First-principles data

CdAs2 (211) (space group I4122, No. 98) by r2SCAN+rVV10 (remark: may be polar) → surface energy γ 0.79 J/m^2
CaPt2Si2 (101) (space group I4/mmm, No. 139) by r2SCAN (remark: perhaps lowered by a distortion) → surface energy γ 1.09 J/m^2
ZrTi3N3 (001) (space group Cm, No. 8) by PBEsol → surface energy γ 2.29 J/m^2
LiTl2CrF6 (100) (space group Fm-3m, No. 225) by r2SCAN → surface energy γ 0.34 J/m^2
Heusler MgNi2Sn (221), NSP calculation by r2SCAN → surface energy γ 1.32 J/m^2
BePo (space group P63mc), (10-10) surface by r2SCAN → surface energy γ 0.31 J/m^2
NOF3 (space group Pnma), (101) surface by r2SCAN+rVV10 (remark: perhaps lowered by a distortion) → surface energy γ 0.06 J/m^2
olivine-type LiNiPO4 (010) by r2SCAN+U → surface energy γ 0.85 J/m^2
CaMnB4 (100) (space group P4/mmm, No. 123) by r2SCAN → surface energy γ 1.97 J/m^2
LiBi3S5 (space group C2/m), (110) surface by r2SCAN+rVV10 → surface energy γ 0.50 J/m^2
Cs2PdI2Cl4 (312) (space group I4/mmm, No. 139) by r2SCAN+rVV10 → surface energy γ 0.29 J/m^2
Y3Zn2Al2Ge4As (01-18) (space group R3m, No. 160) by r2SCAN → surface energy γ 0.93 J/m^2
MgTiON (001) (space group P4/mmm, No. 123) by r2SCAN → surface energy γ 1.20 J/m^2
Pb4TiSn2TeO13 (121) (space group P21, No. 4) by r2SCAN → surface energy γ 1.01 J/m^2
CaAu2 (011) (space group Imma, No. 74) by PBEsol → surface energy γ 0.78 J/m^2
HfGeSe3 (102) (space group Pnma, No. 62) by r2SCAN+rVV10 → surface energy γ 0.22 J/m^2